## the Σ41 (443)[1-10] symmetric tilt grain boundary in bcc Ta
DFT-r2SCAN results
remark: not checked against measurements
ideal work of cleavage of the bulk crystal on the GB planes: 5.84 J/m2